LAK with a full core hole on r2SCAN geometries predicts that an O atom (neighbours Ga at 1.83 Å (which has 4 O), Zn at 1.94 Å (5 O), Zn at 2.05 Å (6 O), In at 2.61 Å (6 O)) in amorphous InGaZnO$_4$ (sample 7, generated by quenching, no defect introduced, smeared by 1 eV, energy axis anchored to the peak position measured for ZnO) (remark: such values missed their lab check; a learned potential made the glass) has an O K-edge onset energy (σ = 0.25 Mb) of 531.83 eV, a center of mass of the O K-edge XAS spectrum between 528 and 548 eV of 538.60 eV, an O K-edge NEXAFS peak position (1st of 4) of 535.2 eV, an energy of the 2nd of 4 maxima in the oxygen K-edge X-ray absorption spectrum of 536.6 eV, a photon energy at the 3rd of 4 O K-edge absorption maxima of 538.6 eV and an E$_{peak}$ (O K-edge XAS, peak 4 of 4) of 545.7 eV.